Simulation summary

Within HSE06@PBE, CO₈Si₃ in #5 is found to have a theoretical band gap E_g of 7.89 eV.
Within rev-vdW-DF2, ClHLi₂ in #166 (under uniaxial strain of +3% in the [11̄00] direction) is found to have a theoretical band gap E_g of 3.82 eV.
Cs₂I₆LiSb in #225 (at 1.5 GPa) was studied in DFT-HSE06, where its theoretical band gap E_g equals 2.14 eV.
Within DFT (LDA), cadmium zirconate in #161 is found to have a theoretical band gap E_g of 2.52 eV.